Relaxed structures from a DFT study of La on Al's site next to Y on Al's site in Al2O3 (R-3c)

They can include metastable forms, forms that only their symmetry keeps from distorting, and reference structures, such as a clean host or a free molecule. Many lattices were held, and may come from another functional. Learned potentials proposed many of the starting structures, and made any amorphous part.

A supercell with the defect (74 Al, 1 La, 114 O and 1 Y atoms, charge +2, net moment 2 μB), relaxed in HSE06:
190
Lattice="4.7596 10.9917 -4.3321 7.1393 -9.6178 -4.3321 -11.8989 -1.374 -4.3321" pbc="T T T"
Al -0.008 0 -11.087
Al -0.01 -2.742 -10.58
Al -2.382 1.361 -10.588
Al 2.37 1.375 -10.59
O -0.915 -4.128 -9.753
O 1.653 -2.866 -9.761
O 4.032 -1.263 -9.758
O -0.735 -1.247 -9.759
O -3.305 -0.003 -9.764
O 1.452 0.004 -9.774
O 6.22 0.002 -9.772
O -0.721 1.279 -9.785
O -3.106 2.853 -9.768
O -0.936 4.114 -9.758
O -3.108 -5.369 -9.741
O -3.098 -2.85 -9.742
O 4.021 1.261 -9.743
O 1.643 2.836 -9.743
O -3.128 5.362 -9.748
Al 2.376 -1.368 -8.951
Al -4.749 -5.472 -8.89
Al -0.01 -5.491 -8.907
Al -2.383 -1.363 -8.85
Al 7.125 -1.368 -8.899
Al -4.758 2.741 -8.93
Al 4.721 2.748 -8.879
Al -0.004 2.751 -8.915
Al -2.427 6.852 -8.906
Al 2.4 -4.13 -8.456
Al 0.004 0.021 -8.461
Al -4.749 -8.197 -8.39
Al -2.379 -4.113 -8.425
Al -4.766 -0.002 -8.439
Al 4.765 0.02 -8.433
Al 9.541 -0.028 -8.391
Al -2.387 4.133 -8.441
Al 2.358 4.076 -8.414
Al -4.778 8.241 -8.412
O -1.652 -0.017 -7.653
O -3.872 -9.619 -7.621
O -6.412 -8.369 -7.62
O -1.694 -8.355 -7.573
O -4.031 -6.747 -7.561
O 0.656 -6.732 -7.558
O -6.229 -5.505 -7.591
O -1.481 -5.475 -7.554
O 3.331 -5.511 -7.601
O 0.764 -4.267 -7.602
O -4.049 -4.247 -7.597
O 5.494 -4.116 -7.589
O -1.571 -2.661 -7.63
O -6.436 -2.636 -7.595
O 3.124 -2.628 -7.606
O 7.88 -2.61 -7.577
O -3.895 -1.397 -7.621
O 0.955 -1.361 -7.631
O 10.445 -1.387 -7.577
O 5.696 -1.335 -7.592
O -6.414 -0.104 -7.581
O 3.123 -0.091 -7.605
O 7.882 -0.09 -7.616
O -4.05 1.514 -7.622
O 0.743 1.486 -7.591
O 5.487 1.493 -7.584
O 10.244 1.485 -7.626
O -6.24 2.745 -7.589
O 3.304 2.747 -7.572
O 8.069 2.737 -7.613
O -1.443 2.781 -7.595
O -4.044 4.016 -7.6
O 0.726 3.993 -7.569
O 5.471 4.015 -7.558
O -6.417 5.602 -7.589
O -1.669 5.602 -7.577
O 3.096 5.574 -7.566
O -3.846 6.87 -7.583
O -6.424 8.124 -7.583
O -1.668 8.126 -7.58
O -4.067 9.725 -7.575
O 0.901 6.829 -7.531
Al 0.074 -2.793 -6.871
Al -4.806 -2.783 -6.787
Al -2.373 1.462 -6.817
Al -4.772 5.497 -6.757
Al -7.133 -6.884 -6.748
Al -2.4 -6.869 -6.723
Al 2.28 -6.79 -6.702
Al 4.777 -2.685 -6.747
Al 9.525 -2.742 -6.724
Al -7.165 1.372 -6.737
Al 2.394 1.392 -6.745
Al 7.139 1.37 -6.744
Al -0.024 5.464 -6.726
Al 4.746 5.469 -6.712
Al -2.431 9.591 -6.741
Al -7.143 -1.36 -6.267
Al 2.45 -1.311 -6.339
Al 0.018 2.719 -6.254
Al -4.836 2.754 -6.308
Al -2.371 6.871 -6.268
Al 2.273 -9.569 -6.217
Al -4.785 -5.496 -6.249
Al -0.054 -5.493 -6.244
Al 4.81 -5.424 -6.235
Al 7.159 -1.363 -6.248
Al 4.771 2.75 -6.246
Al -9.51 2.785 -6.248
Al 2.347 6.816 -6.233
Al 7.138 6.855 -6.222
La -2.328 -1.306 -5.728
O 4.035 -9.68 -5.566
O 1.602 -2.793 -5.565
O 3.87 -6.897 -5.521
O -3.13 2.73 -5.52
O -0.945 -6.87 -5.397
O -3.138 -5.676 -5.395
O 1.637 -5.591 -5.405
O 6.437 -5.595 -5.366
O -5.599 -4.047 -5.435
O -0.728 -3.992 -5.393
O 4.027 -3.998 -5.414
O -3.483 -3.08 -5.396
O -8.063 -2.742 -5.413
O 6.218 -2.734 -5.414
O -0.135 -1.62 -5.369
O -10.242 -1.498 -5.397
O -5.473 -1.479 -5.432
O 4.046 -1.473 -5.435
O -7.899 0.113 -5.418
O 1.756 0.132 -5.427
O 6.408 0.119 -5.438
O -3.382 0.613 -5.383
O -0.88 1.276 -5.446
O -10.45 1.375 -5.408
O -5.788 1.42 -5.418
O 3.865 1.392 -5.408
O 1.66 2.633 -5.401
O 6.417 2.639 -5.433
O -7.907 2.655 -5.396
O -5.495 4.233 -5.426
O -0.721 4.234 -5.427
O 4.026 4.233 -5.405
O -3.302 5.5 -5.427
O 1.451 5.48 -5.388
O 6.207 5.489 -5.416
O -0.729 6.76 -5.412
O 4.022 6.76 -5.438
O 1.641 8.349 -5.422
O 6.421 8.336 -5.395
O 3.826 9.578 -5.404
O 1.602 -8.102 -5.347
Al 4.761 -8.245 -4.569
Al -9.537 -0.012 -4.567
Al 4.775 0.004 -4.581
Al 2.385 4.124 -4.557
Al 4.768 8.217 -4.553
Al -2.405 -4.259 -4.536
Al 2.436 -4.183 -4.513
Al 0.201 0.024 -4.545
Al -4.966 0.058 -4.531
Al -2.324 4.243 -4.542
Al 2.344 -6.904 -4.063
Al -4.814 -2.829 -4.101
Al 4.768 -2.75 -4.099
Al -7.219 1.407 -4.082
Al 2.447 1.396 -4.093
Al 0.028 5.525 -4.073
Al 4.753 5.491 -4.082
Al 0.001 -2.811 -3.942
Y -2.366 1.397 -3.52
O -3.968 -1.248 -3.396
O -1.303 -0.378 -3.374
O 3.115 -5.426 -3.262
O -1.693 -2.899 -3.299
O -6.332 -0.042 -3.256
O 0.745 1.248 -3.255
O 0.947 -4.15 -3.244
O 3.124 -2.895 -3.249
O 0.851 -1.327 -3.194
O 3.318 0.003 -3.246
O -4.402 1.288 -3.183
O 3.105 2.872 -3.238
O -1.453 3.182 -3.232
O 0.967 4.158 -3.229
O 3.118 5.398 -3.245
Al -2.408 -1.472 -2.354
Al 2.456 -1.397 -2.382
Al 0.098 2.798 -2.37
Al 0.057 -0.097 -1.912
O -0.81 1.436 -1.267
